Simulation summary

formula	symmetry	system	method	e²qQ/h for ²⁵Mg [MHz]	spin density integrated over the atom's Voronoi cell [electrons]
MgO	Fm-3m	Hg on Mg's site, charge -1, spin 1/2, about Oh symmetry, nucleus: Mg with 6 O at 1.93 to 2.13 Å, 4.29 Å from the atom with the most spin, mean of 6 alike	PBEsol on HSE06 geometries	-9.91	0.008